We ran DFT-LDA on C26H10F4S4 [P2_1/c, #14] (at 0.5 GPa) (remark: doubtful) and found that its hole eff. mass (directional harmonic avg.) is 4.591 m₀.

When PdIr4Hf5 [P4/mmm, #123] is calculated with DFT (PBEsol), the DOS near EF (about ±0.2 eV) is 0.755 states/eV per atom.

We ran rev-vdW-DF2 on AlInO3 [R3c, #161] (under biaxial strain of -0.5% in the (0001) plane) and found that its CBM effective mass is 0.30 m₀.

We ran B3LYP on K2AcBiS4 [P2/m] and found that its calculated direct band gap is 3.273 eV.